## LiPd3H4(201) surface (Pbam)
r2SCAN results
workfunction: 4.74 eV

## Ga4SiSe4 (I-4)
HSE06 results
calculated minimum direct band gap: 2.31 eV
calculated E_gap with SO coupling: 2.20 eV
density: 4.68 g cm⁻³
E_compound − E_competing phases: 45 meV per atom

## NaMoO2 (R-3m), temperature: 300
Boltzmann equation in r²SCAN+U results
remark: without scattering by spins
Tr(κ_ph)/3 at room temperature from the phonon Boltzmann equation at the r2SCAN+U level: 19.59 W/m-K
lowest directional κ_L at room temperature (r²SCAN+U): 7.41 W/m-K
ratio of the largest to the smallest principal lattice thermal conductivity at room temperature in r2SCAN with a Hubbard U correction: 3.5

## Cd2InSn (P4/mmm)
r2SCAN results
ΔE_f: 0.09 eV per atom

## NiPt3Si4 (P21/m), (001) surface, no spin
r2SCAN results
surface energy: 1.38 J/m²

## CrB-type HfAl
r2SCAN results
shear elastic modulus: 82 GPa
Young modulus: 201 GPa

## Au5Sb7 (P-3m1)
r2SCAN results
ΔE_f: 0.05 eV per atom

## Ga3Te2Se (Cmcm), temperature: 300
r²SCAN+rVV10 results
κ_L along the highest-κ direction at room temperature (r2SCAN, BTE): 15.07 W/m-K
isotropic average of the lattice thermal conductivity tensor at room temperature without isotopic disorder (phonon Boltzmann equation, r2SCAN meta-GGA): 10.51 W/m-K
fractional four-phonon contribution to the inverse lifetime of heat-carrying phonons at room temperature from Boltzmann transport theory at the r2SCAN level: 10.2 %
cutoff MFP giving half of the total lattice thermal conductivity at room temperature by the BTE with the r2SCAN meta-GGA: 158.0 nm
lattice thermal conductivity along the a axis at room temperature from the Boltzmann transport equation with r2SCAN: 14.18 W/m-K
lattice contribution to the thermal conductivity along b at room temperature (Boltzmann transport, r2SCAN meta-GGA): 15.07 W/m-K

## Ti2V2AlC3 (P6_3/mmc)
r2SCAN results
density: 4.89 g cm⁻³
E_compound − E_competing phases: -5 meV per atom
cohesive energy E_c: 6.44 eV per atom
total density of states (TDOS) at E_F: 0.32 per eV per atom

## TaW2ReS8 (Pmmn)
r²SCAN+rVV10 results
ΔE_f: -0.97 eV per atom

## MgI (magnesium monoiodide) (P6_3/mmc)
r²SCAN+rVV10 results
cell volume per atom: 36.4 Å³/atom

## Cs4NbInP4 (P2_12_12)
r2SCAN results
cell volume per atom: 35.1 Å³/atom

## V3SiC(130) surface (Cmcm)
r2SCAN results
workfunction: 4.61 eV

## CoSbTe (Pca2_1)
r2SCAN results
B_0: 100 GPa

## Mg3Be12Al2N12 (P-31m)
HSE06 results
density: 3.14 g cm⁻³
E_compound − E_competing phases: 72 meV per atom

## MgSnVO3F3 (Pca2_1)
r2SCAN results
density: 4.93 g cm⁻³
E_compound − E_competing phases: 37 meV per atom
cohesive energy E_c: 5.17 eV per atom